First-principles data

SrGa₂As₂ (P2/m), carriers: holes
functional: HSE06 with spin-orbit coupling where it matters, at 300 K
HSE06 density-of-states hole mass mdh: 0.52 m_e

Ag₃BiTe₃ (R-3)
functional: HSE06 with spin-orbit coupling where it matters, at 300 K
HSE06 density-of-states hole mass mdh: 2.09 m_e

Cu₂HgSiSe₄ (Pmn2₁)
functional: HSE06 with spin-orbit coupling where it matters, at 300 K
HSE06 density-of-states hole mass mdh: 0.71 m_e

Cd4TeSe3 (Pmm2)
functional: HSE06 with spin-orbit coupling where it matters, at 300 K
HSE06 density-of-states hole mass mdh: 0.56 m_e

Sr₃Si₂As₄ (C2/c)
functional: HSE06 with spin-orbit coupling where it matters, at 300 K
HSE06 density-of-states hole mass mdh: 0.81 m_e

Hg₂Cd₃SeS₄ (I-4m2)
functional: HSE06 with spin-orbit coupling where it matters, at 300 K
HSE06 density-of-states hole mass mdh: 1.18 m_e

TlNbOI4 (C2), carriers: holes
functional: HSE06 with spin-orbit coupling where it matters, at 300 K
HSE06 density-of-states hole mass mdh: 0.55 m_e

Cu₂Al₂TeS₃ (C2)
functional: HSE06 with spin-orbit coupling where it matters, at 300 K
HSE06 density-of-states hole mass mdh: 1.07 m_e

CdZn2Te2S (Cmc21)
functional: HSE06 with spin-orbit coupling where it matters, at 300 K
HSE06 density-of-states hole mass mdh: 0.52 m_e

MgCdSn2P4 (I-4)
functional: HSE06 with spin-orbit coupling where it matters, at 300 K
HSE06 density-of-states hole mass mdh: 0.68 m_e

Ag₂CdSnTe₃S (Cm)
functional: HSE06 with spin-orbit coupling where it matters, at 300 K
HSE06 density-of-states hole mass mdh: 0.41 m_e

chalcopyrite zinc silicon diarsenide
functional: HSE06 with spin-orbit coupling where it matters, at 300 K
HSE06 density-of-states hole mass mdh: 0.34 m_e

AgZnInSe₃ (Cm)
functional: HSE06 with spin-orbit coupling where it matters, at 300 K
HSE06 density-of-states hole mass mdh: 1.68 m_e

Ag3AuTe2 (I4132)
functional: HSE06 with spin-orbit coupling where it matters, at 300 K
HSE06 density-of-states hole mass mdh: 4.97 m_e

Zn2Si2AsP3 (C2)
functional: HSE06 with spin-orbit coupling where it matters, at 300 K
HSE06 density-of-states hole mass mdh: 0.46 m_e

B20 RuGe (P213)
functional: HSE06 with spin-orbit coupling where it matters, at 300 K
HSE06 density-of-states hole mass mdh: 3.45 m_e

Pb2S5 (P1)
functional: HSE06 with spin-orbit coupling where it matters, at 300 K
HSE06 density-of-states hole mass mdh: 0.83 m_e

Cu2CdGeTe3Se (Cm)
functional: HSE06 with spin-orbit coupling where it matters, at 300 K
HSE06 density-of-states hole mass mdh: 0.44 m_e

Zn₃BeS₄ (I-42m)
functional: HSE06 with spin-orbit coupling where it matters, at 300 K
HSE06 density-of-states hole mass mdh: 1.09 m_e

DyAgTe₂ (P-42₁m)
functional: HSE06 with spin-orbit coupling where it matters, at 300 K
remark: without spin-orbit coupling
HSE06 density-of-states hole mass mdh: 0.42 m_e

HgCd₂S₃ (Cc)
functional: HSE06 with spin-orbit coupling where it matters, at 300 K
HSE06 density-of-states hole mass mdh: 1.70 m_e

zinc-blende gallium monophosphide (F-43m)
functional: HSE06 with spin-orbit coupling where it matters, at 300 K
HSE06 density-of-states hole mass mdh: 0.88 m_e

GaGeSe (R-3m)
functional: HSE06 with spin-orbit coupling where it matters, at 300 K
HSE06 density-of-states hole mass mdh: 0.68 m_e

Ba₂ZnAs₂ (Ibam)
functional: HSE06 with spin-orbit coupling where it matters, at 300 K
HSE06 density-of-states hole mass mdh: 1.55 m_e